r2SCAN predicts that RuCuZnGa (Pmmm) has a reflectance (450 nm) of 37 %, a reflectance (550 nm) of 41 %, a reflectance (633 nm) of 48 % and a reflectance (650 nm) of 49 %.

r2SCAN predicts that La2MgIr3As4 (P-4m2) has a reflectance (450 nm) of 39 %, a reflectance (550 nm) of 37 %, a reflectance (633 nm) of 40 % and a reflectance (650 nm) of 40 %.

r2SCAN+rVV10 gives La3BiN (P63/mmc) a reflectance (450 nm) of 34 %, a reflectance (550 nm) of 31 %, a reflectance (633 nm) of 32 % and a reflectance (650 nm) of 33 %.

r2SCAN predicts that Ca4MgZn2 (R-3m) has a reflectance (450 nm) of 50 %, a reflectance (550 nm) of 50 %, a reflectance (633 nm) of 60 % and a reflectance (650 nm) of 63 %.